ZnBa2S3 in Pnma, orthorhombic was studied in Boltzmann equation in r2SCAN, where its Wigner coherence term as a fraction of the total lattice thermal conductivity at 300 K (r2SCAN, Boltzmann transport) equals 8.60 %, its lattice thermal conductivity anisotropy ratio κ_max/κ_min at 300 K (BTE, r2SCAN) equals 1.38, its minimum principal component of κ_ph(300 K) from the BTE at the r²SCAN level equals 1.55 W m⁻¹ K⁻¹, its mean relative phonon linewidth at 300 K (BTE, r2SCAN) equals 2.47 %, its BTE-calculated mean phonon thermal conductivity κ_ph at 300 K using the r²SCAN functional equals 1.85 W m⁻¹ K⁻¹ and its r²SCAN κ_l,avg at T = 300 K and grain size d = 20 nm equals 0.887 W m⁻¹ K⁻¹.